Calculated properties

Compound; Space group; System; Functional; Calculated Eg [eV]; measured
Si3As4; P-43m; -; r²SCAN; 0.68; -
TlCuMn3S4; Cmme; -; r²SCAN; 1.37; -
Hg2O (mercury(I) oxide); C2/c; -; HSE06; 1.10; -
CsPbAs; P3m1; -; HSE06; 0.75; -
KCu2F6; I4_1/amd; -; r²SCAN; 0.00; -
BaSi2As2; P4_2mc; -; r²SCAN+rVV10; 0.49; -
LuBiCd2O6; R-3; -; HSE06; 2.60; -
RbSnCl3 (rubidium tin trichloride); R3m; -; HSE06; 5.12; -
TlICl4; C2/c; start: r²SCAN; GW (G0W0 from r²SCAN); 3.07; -
SrCa3Pb2; Pn-3m; -; HSE06; 0.93; -
NaSb; P2_12_12_1; -; HSE06; 0.83; NaSb (P21/c): band gap = 0.82 eV
Cs2GeI2Br4; I4/mmm; -; HSE06; 0.92; -
Cs3Sb7; R3m; -; HSEsol; 1.16; -
TlTaF6; R-3; -; HSE06; 6.90; -
Cs2ThMoO6; Fm-3m; -; HSE06; 3.17; -
Tl2HgTe2; I-42d; -; HSE06; 1.13; -
K3Mg4Se4Br3; Amm2; -; r²SCANh; 4.03; -
LiBeH3; C2/c; -; r²SCAN; 4.94; -
RbUS2; R-3m; -; GGA-PBE; 0.00; -
Na2CuAlAs2; P-4m2; -; DD-r²SCANH with spin-orbit coupling; 1.08; -
Rb2Sn2O5; C2/m; -; r²SCAN+rVV10; 2.04; -
K2TlBrF4; P4/mmm; -; HSE06; 1.11; -
Lu2Y2AgAu3; P-4m2; -; r²SCAN; 0.00; -
Li3AuO4; Cmmm; -; HSE06; 1.12; -